According to r2SCAN, AgTaS2 in P63mc has a density of 8.10 g/cm³, an energy above competing phases of 56 meV/atom and a cohesive energy of 5.04 eV/atom.
In experiments on Li3P (P63/mmc), the density is 1.44 g/cm³ (hexagonal, calculated from X-ray cell). At the r2SCAN+rVV10 level, hexagonal Li3P in P63/mmc shows a density of 1.48 g/cm³, an energy above competing phases of -111 meV/atom and a cohesive energy of 2.89 eV/atom.
According to PBE, LiBa2AlGe2 in P-4m2 has a density of 4.64 g/cm³, an energy above competing phases of -34 meV/atom, a cohesive energy of 3.24 eV/atom and a states at Fermi level of 0.13 per eV per atom.
As measured, BiPdSe (P213) has a density of 9.86 g/cm³ (padmaite). At the r2SCAN level, padmaite (BiPdSe) shows a density of 9.55 g/cm³, an energy above competing phases of -25 meV/atom, a cohesive energy of 3.38 eV/atom and a states at Fermi level of 0.39 per eV per atom.
At the r2SCAN+D4 level, (CH3OF)(HCl) in P21 shows a density of 1.59 g/cm³.
At the r2SCAN level, BeB2C2 in Cc shows a density of 2.31 g/cm³ and a cohesive energy of 6.42 eV/atom.
According to PBE, Al2V4O13 in C2 has a density of 1.39 g/cm³, an energy above competing phases of 71 meV/atom and a cohesive energy of 6.08 eV/atom.
In experiments on ZrPdSn (F-43m), the density is 8.32 g/cm³ (AgAsMg type, powder, X-ray density). According to r2SCAN, half-Heusler ZrPdSn has a density of 8.18 g/cm³, an energy above competing phases of -165 meV/atom and a cohesive energy of 5.21 eV/atom.
At the PBE level, Na2PtO2 in Immm shows a density of 6.43 g/cm³, an energy above competing phases of -12 meV/atom and a cohesive energy of 3.88 eV/atom.
At the r2SCAN level, CaFeSiB3 in I4/mmm shows a density of 3.43 g/cm³, an energy above competing phases of 60 meV/atom, a cohesive energy of 5.38 eV/atom and a states at Fermi level of 0.15 per eV per atom.
At the PBE level, SbAsO3 in P21/c shows a density of 3.89 g/cm³, an energy above competing phases of 27 meV/atom and a cohesive energy of 4.23 eV/atom.
According to r2SCAN, Cs2Sb4O7 in C2 has a density of 4.33 g/cm³ and a cohesive energy of 3.87 eV/atom.
At the PBE level, Ta2Os in P-3m1 shows a density of 18.31 g/cm³, an energy above competing phases of 19 meV/atom, a cohesive energy of 8.53 eV/atom and a states at Fermi level of 0.41 per eV per atom.
At the r2SCAN+rVV10 level, RbMoO2F3 in Imma shows a density of 3.94 g/cm³, an energy above competing phases of -10 meV/atom and a cohesive energy of 4.88 eV/atom.
Measurements on Y2O2S (P-3m1) find a density of 4.9 g/cm³ (Tb-activated phosphor). According to r2SCAN+rVV10, hexagonal Y2O2S in P-3m1 has a density of 4.93 g/cm³ and a cohesive energy of 7.06 eV/atom.
At the r2SCAN level, Sc2Co3Si in R-3m shows a density of 5.95 g/cm³, a cohesive energy of 4.98 eV/atom and a states at Fermi level of 0.536 per eV per atom.
At the r2SCAN level, K2NpO4 in I4/mmm shows a density of 5.17 g/cm³, an energy above competing phases of -76 meV/atom and a cohesive energy of 5.21 eV/atom.
According to PBE, L21 Co2ZnGe has a density of 8.96 g/cm³, an energy above competing phases of 12 meV/atom, a cohesive energy of 3.84 eV/atom and a states at Fermi level of 0.37 per eV per atom.
Experiment gives HgI2 (P42/nmc) a density of 6.4 g/cm³ (300 K). At the r2SCAN+D4 level, HgI2 in P42/mnm shows a density of 6.00 g/cm³.
According to r2SCAN+rVV10, KC2N3 in P-62m has a density of 2.27 g/cm³, an energy above competing phases of 8 meV/atom and a cohesive energy of 5.40 eV/atom.
According to r2SCAN, ScTi2Se4 in C2/m has a density of 5.13 g/cm³, an energy above competing phases of 42 meV/atom, a cohesive energy of 4.89 eV/atom and a states at Fermi level of 0.35 per eV per atom.
In experiments on CuBr (sphalerite, F-43m), the density is 5.26 g/cm³ (shock-synthesized, metastable contracted cell). At the r2SCAN+D4 level, CuBr in P-43m shows a density of 5.86 g/cm³.
Experimentally, AgBr (NaCl type, Fm-3m) has a cohesive energy of 118.7 kcal/mol. Experimentally, AgBr (face centered cubic, Fm-3m) has a density of 6.47 g/cm³. At the r2SCAN level, AgBr in P63/mmc shows a density of 5.41 g/cm³, an energy above competing phases of 32 meV/atom and a cohesive energy of 2.52 eV/atom.
According to r2SCAN, Th4VS5 in R-3m has a density of 8.66 g/cm³, an energy above competing phases of 108 meV/atom, a cohesive energy of 6.14 eV/atom and a states at Fermi level of 0.46 per eV per atom.
According to r2SCAN+U, Co2V2O7 in C2/m has a density of 4.17 g/cm³ and an energy above competing phases of 24 meV/atom.
In experiments on Sr2SnS4 (orthorhombic), the density is 3.66 g/cm³ (alternative orthorhombic cell, X-ray density). At the r2SCAN level, Sr2SnS4 in Pbam shows a density of 3.95 g/cm³ and a cohesive energy of 4.26 eV/atom.
At the r2SCAN level, rock-salt HoSe in Fm-3m shows a density of 8.75 g/cm³, an energy above competing phases of 8 meV/atom and a states at Fermi level of 0.46 per eV per atom.
At the r2SCAN+U level, MgCoO2 in Pna21 shows a density of 4.02 g/cm³.
According to r2SCAN+rVV10, CsTmS2 in R-3m has a density of 5.48 g/cm³ and an energy above competing phases of -94 meV/atom.
At the r2SCAN level, ZnMn2Se3 in Imm2 shows a density of 4.71 g/cm³, an energy above competing phases of 9 meV/atom and a cohesive energy of 3.49 eV/atom.
According to r2SCAN, Mn3Ni5As4 in Pm has a density of 7.89 g/cm³, an energy above competing phases of 31 meV/atom, a cohesive energy of 4.04 eV/atom and a states at Fermi level of 0.39 per eV per atom.
According to r2SCAN+rVV10, AgPbUCl6 in P-3 has a density of 5.95 g/cm³, an energy above competing phases of 29 meV/atom and a cohesive energy of 3.93 eV/atom.